Computed values

With hybrid DFT (HSE06), we obtain for the C–vacancy complex (C_As–Vac_As) in zinc-blende gallium(III) arsenide (spin magnetic moments of 0 and 1 μB in charge states +2 and +1, respectively) (remark: one charge is never the lowest (negative U); such energies were too low in their lab check) a vertical emission energy if radiative (electron capture at charge +2) of 0.53 eV and a vertical photoionization energy (hole release from charge +2) of 0.82 eV.